Crystal & Space group & System & Method & Remark & Magnetization M [μB/atom] \\
\hline
Ca$_{2}$CuF$_{8}$ & C2/m, no. 12 & +1% biaxial strain in the (010) plane & HSE & - & 0.09 \\
Li2MoF6 & P312 & -1.5% biaxial strain in the (0001) plane, other dimensions held & rSCAN & - & 0.22 \\
Ho$_{2}$CN$_{2}$O$_{2}$ & P-3m1, no. 164 & - & r²SCAN & - & 1.14 \\
PuRhIn & P-62m & - & mBEEF & not the ground state & 1.80 \\